amorphous In-Ga-Zn oxide (In:Ga:Zn = 1:1:2), Zn atom (bonded to 3 O and 1 H; to 4 O without the defect; 1.82 Å from the defect) at an O vacancy holding one H (charge -1; as H on metal; the missing O was bonded to 1 In, 1 Ga and 2 Zn; nearest metals Zn at 2.0 Å, Ga at 2.0 Å, In at 2.1 Å, Zn at 2.3 Å and Zn at 3.4 Å) / r2SCAN meta-GGA (remark: such values missed their lab check; a learned potential made the glass; it may ionize in a larger cell; metals trap two of the electrons, and in HSE06 such forms are almost never as stable as charge +1) / ⁶⁷Zn C_Q: 25.9 MHz / EFG asymmetry parameter η: 0.70
pristine NiSi(010) in the Pnma setting with b as the smallest lattice parameter, surface Ni atom (bonded to 4 Si, and to O of the adsorbate; level with the adsorbate-free surface's top heavy atom) beside reacted O3 (split into O (on Si) and 2 × O (on Ni and Si)), coverage 0.89 × 10¹⁴ cm⁻² / RPBE ΔSCF on r2SCAN+rVV10 geometries (remark: its lab check passed, but had no case like this; the thin slab distorts; the surface is metastable, as it has a lower form; other products may be lower) / binding energy offset of the nickel 2p3/2 photoemission peak from the substrate's own peak: -1.16 eV
boron- and yttrium-codoped wurtzite AlN, with 12.5% and 12.5% of cation sites occupied, respectively, fully relaxed, single Al36B6Y6N48 SQS, single domain / r2SCAN+rVV10 (remark: not checked against measurements) / e33: 1.63 C m⁻² / e31: -0.63 C m⁻² / e15: -0.44 C m⁻² / e31,f: -1.34 C m⁻²
Si dangling bond (backed by two N and one O) near the interface of SiO2 on Si3N4, 0.7 Å deep in a-Si3N4, measured from interface 2 / HSE06 hybrid DFT (remark: one site in one model; its depth differs with its charge) / net spin moment, q = +1: 0.00 μB / shortest bond distance from the Si atom, to a neighbouring O, charge state +1: 1.589 Å / net atomic charge on the Si atom from IAO population analysis, charge state +1: 1.56 e
gas-phase dissociative electron attachment e⁻ + 4-FC6H4NH2 → C6H4F (SMILES Fc1cc[c]cc1) + NH2⁻, parent molecule: 4-fluoroaniline / r2SCAN-D4//ωB97X-D3(BJ) (remark: not checked against measurements) / thermochemical threshold at 0 K: 3.62 eV
substitutional N on the O site in amorphous Ga-Zn-O (Ga:Zn = 1:5), O site with d(O–Ga) = 1.82 Å and d(O–Zn) = 1.94, 2.07, 2.11 Å in the defect-free cell, ε_F at CBM, μ = ½E(N2) and ½E(O2) / r2SCAN meta-GGA (remark: a learned potential made the glass; not checked against measurements, and a related check on crystals missed; a single hole may be bound too weakly; one site in one model) / E^f (q = 0): 4.59 eV
W (Im-3m), off-center O on W's site / r2SCAN + defect scattering theory (remark: spin-orbit coupling would change it) / specific residual resistivity (dilute limit): 13.4 μΩ cm per at.%
restructured a-SiO2 terminated by free OH after adsorption of 0.7 HCl molecules per nm², lateral cell area of 1.45 nm² / r2SCAN+rVV10 (remark: a rebuilt layer, which a real surface needn't reach; one patch of a glass that a learned potential made) / mean Bader charge of added Cl bonded to 1 Si: -0.78 e / average Cl–Si distance for added Cl with 1 bonded Si neighbours: 2.026 Å